Calculated properties

According to DFT-r2SCAN, Au₃In₄K [Pnma] has a shear modulus μ of 14 GPa and an E of 37 GPa.
At the DFT-r2SCAN level, GdHgSn2 [P4/mmm] shows a shear modulus μ of 21 GPa and an E of 58 GPa.
At the DFT-r2SCAN level, CaNi₄Sb₂ [I4/mcm] shows a shear modulus μ of 35 GPa and an E of 95 GPa.
According to r2SCAN+rVV10, O₂PbSc₂ [I4/mmm] has a shear modulus μ of 34 GPa and an E of 89 GPa.
According to DFT-r2SCAN, N₆Zr₅ [C2/m] has a shear modulus μ of 147 GPa and an E of 360 GPa.
At the r2SCAN+rVV10 level, ordered In₀.₅Al₀.₅Bi [P4̄m2] shows a shear modulus μ of 21 GPa and an E of 53 GPa.
At the r2SCAN+rVV10 level, AlLi₄Mg [P3m1] shows a shear modulus μ of 18 GPa and an E of 45 GPa.
According to DFT-r2SCAN, Ti3NbIn2 [Cmmm] has a shear modulus μ of 54 GPa and an E of 140 GPa.
According to r2SCAN+rVV10, CaLaZn4 [Imm2] has a shear modulus μ of 22 GPa and an E of 58 GPa.
At the DFT-r2SCAN level, In₈Nd₄Ni₇ [Cmmm] shows a shear modulus μ of 40 GPa and an E of 105 GPa.
At the DFT-r2SCAN level, Pa₂Sb₃Sn [P4̄m2] shows a shear modulus μ of 47 GPa and an E of 120 GPa.
At the DFT-r2SCAN level, InRh₂S₄ [Fd3̄m] shows a shear modulus μ of 24 GPa and an E of 65 GPa.
At the DFT-r2SCAN level, V15CuC8 [Cm] shows a shear modulus μ of 111 GPa and an E of 287 GPa.
At the DFT-r2SCAN level, NbPSc [Pnma] shows a shear modulus μ of 96 GPa and an E of 237 GPa.
According to r2SCAN+rVV10, CdBeO2 [I-42d] has a shear modulus μ of 60 GPa and an E of 161 GPa.
At the DFT-r2SCAN level, AlGe₂Pr [P3̄m1] shows a shear modulus μ of 26 GPa and an E of 69 GPa.
According to DFT-r2SCAN, In2AsS [P4/mmm] has a shear modulus μ of 41 GPa and an E of 103 GPa.
At the DFT-PBEsol level, layered LiMoO2 [R-3m] shows a shear modulus μ of 109 GPa and an E of 273 GPa.
According to DFT-r2SCAN, RuSi₂Y [P2₁/m] has a shear modulus μ of 65 GPa and an E of 169 GPa.
At the DFT-r2SCAN level, K2CuP4O12 [P21/c] shows a shear modulus μ of 12 GPa and an E of 30 GPa.
At the DFT-r2SCAN level, VBe4 [I4/mmm] shows a shear modulus μ of 94 GPa and an E of 231 GPa.
At the DFT-r2SCAN level, ReSiTa [Ima2] shows a shear modulus μ of 124 GPa and an E of 324 GPa.
According to DFT-r2SCAN, BiCuS [P1] has a shear modulus μ of 12 GPa and an E of 33 GPa.
According to DFT-r2SCAN, B₂CoTa [Pnma] has a shear modulus μ of 194 GPa and an E of 483 GPa.
According to r2SCAN+rVV10, Pb₃Se₂₄Tb₁₄ [C2] has a shear modulus μ of 32 GPa and an E of 83 GPa.
At the r2SCAN+rVV10 level, hatchite (AgAs₂PbS₅Tl) shows a shear modulus μ of 12 GPa and an E of 33 GPa.
At the r2SCAN+rVV10 level, GaLa₂Sb₄ [P4̄m2] shows a shear modulus μ of 30 GPa and an E of 77 GPa.
According to DFT-r2SCAN, AuLa₄Rh₃ [Pmm2] has a shear modulus μ of 16 GPa and an E of 45 GPa.
According to DFT-r2SCAN, AgMgZr [P4/nmm] has a shear modulus μ of 42 GPa and an E of 106 GPa.
According to DFT-r2SCAN, MgZr3N4 [Pm-3m] has a shear modulus μ of 176 GPa and an E of 426 GPa.
At the r2SCAN+rVV10 level, Ba3Zn5 [P63/mmc] shows a shear modulus μ of 15 GPa and an E of 39 GPa.
According to DFT-r2SCAN, CoTcTi₂ [Fm3̄m] has a shear modulus μ of 99 GPa and an E of 253 GPa.